First-principles data

r2SCAN meta-GGA predicts that La2Pt4Ge3As (P-4m2, #115) has a DOS(E_F) (with SOC) of 0.59 per eV per atom. r2SCAN meta-GGA gives PdAgAu (C2/m, #12) a DOS(E_F) (with SOC) of 0.31 per eV per atom. r²SCAN+rVV10 gives CaSb3 (C2/m, #12) a DOS(E_F) (with SOC) of 0.18 per eV per atom. r2SCAN meta-GGA gives Ag4AuZn5 (P4/mmm, #123) a DOS(E_F) (with SOC) of 0.22 per eV per atom. r2SCAN meta-GGA gives Y5Mg4Au (P4/mmm, #123) a DOS(E_F) (with SOC) of 0.76 per eV per atom. r2SCAN meta-GGA predicts that BaIn2Sn (P2_1/m, #11) has a DOS(E_F) (with SOC) of 0.36 per eV per atom. r2SCAN meta-GGA predicts that Ta3V3C (Fd-3m, #227) has a DOS(E_F) (with SOC) of 0.81 per eV per atom and a cohesive energy including spin-orbit coupling of 6.64 eV atom⁻¹. r2SCAN meta-GGA predicts that La5Sn3P (P6_3/mcm, #193) has a DOS(E_F) (with SOC) of 0.14 per eV per atom. r2SCAN meta-GGA gives Ag3PtCl6F2 (C2/m, #12) a DOS(E_F) (with SOC) of 0.23 per eV per atom. r2SCAN meta-GGA gives PdSnTe (Pca2_1, #29) a DOS(E_F) (with SOC) of 0.16 per eV per atom. r2SCAN meta-GGA predicts that NiPt (C2/m, #12) has a DOS(E_F) (with SOC) of 1.01 per eV per atom and a cohesive energy including spin-orbit coupling of 4.94 eV atom⁻¹. r2SCAN meta-GGA gives Sr3Pt3Ge (C2/m, #12) a DOS(E_F) (with SOC) of 0.41 per eV per atom. r2SCAN meta-GGA predicts that Sr4Pd2Au (Cm) has a DOS(E_F) (with SOC) of 0.38 per eV per atom. r2SCAN meta-GGA predicts that MoRh2Pt (Ama2) has a DOS(E_F) (with SOC) of 0.86 per eV per atom. r2SCAN meta-GGA gives Ce2SbO2 (I4/mmm) a DOS(E_F) (with SOC) of 1.35 per eV per atom. r²SCAN+rVV10 gives La4As2TeS (Imma) a DOS(E_F) (with SOC) of 0.38 per eV per atom. r2SCAN meta-GGA gives HfNb2Zn6 (R-3m, #166) a DOS(E_F) (with SOC) of 0.36 per eV per atom and a cohesive energy including spin-orbit coupling of 3.22 eV atom⁻¹. r2SCAN meta-GGA gives TiTa4W3 (Pmmm, #47) a DOS(E_F) (with SOC) of 0.84 per eV per atom and a cohesive energy including spin-orbit coupling of 7.25 eV atom⁻¹. r2SCAN meta-GGA predicts that Pt5CuP (P4/mmm) has a DOS(E_F) (with SOC) of 0.74 per eV per atom and a cohesive energy including spin-orbit coupling of 4.97 eV atom⁻¹. r²SCAN+rVV10 predicts that BaAu3Sb (Cmcm, #63) has a DOS(E_F) (with SOC) of 0.30 per eV per atom. r2SCAN meta-GGA gives Pa3UO8 (R-3m) a DOS(E_F) (with SOC) of 0.69 per eV per atom. r²SCAN+rVV10 gives In2SnBi3 (P2_1/m, #11) a DOS(E_F) (with SOC) of 0.46 per eV per atom. r2SCAN meta-GGA predicts that Y2HfRh3 (P-3m1, #164) has a DOS(E_F) (with SOC) of 0.59 per eV per atom and a cohesive energy including spin-orbit coupling of 5.85 eV atom⁻¹. r2SCAN meta-GGA predicts that Ni2Ru4Pt3 (C2/m, #12) has a DOS(E_F) (with SOC) of 0.88 per eV per atom and a cohesive energy including spin-orbit coupling of 5.42 eV atom⁻¹. r2SCAN meta-GGA gives IrCu3 (R-3m, #166) a DOS(E_F) (with SOC) of 0.49 per eV per atom and a cohesive energy including spin-orbit coupling of 4.47 eV atom⁻¹. r²SCAN+rVV10 gives CaSnP (P4/nmm, #129) a DOS(E_F) (with SOC) of 0.22 per eV per atom. r2SCAN meta-GGA predicts that Mg3Ni2IrIn3 (P-62m, #189) has a DOS(E_F) (with SOC) of 0.41 per eV per atom. r2SCAN meta-GGA gives CeNiSn (P6_3/mmc, #194) a DOS(E_F) (with SOC) of 1.19 per eV per atom. r2SCAN meta-GGA predicts that Cu3Pt3S8 (R-3m, #166) has a DOS(E_F) (with SOC) of 0.21 per eV per atom and a cohesive energy including spin-orbit coupling of 4.01 eV atom⁻¹. r2SCAN meta-GGA gives Hf5GaSn3 (P6_3/mcm, #193) a DOS(E_F) (with SOC) of 0.52 per eV per atom. r2SCAN meta-GGA predicts that NbRe (Pm-3m) has a DOS(E_F) (with SOC) of 0.23 per eV per atom. r2SCAN meta-GGA predicts that U2Co3Ge (P6_3/mmc, #194) has a DOS(E_F) (with SOC) of 0.97 per eV per atom.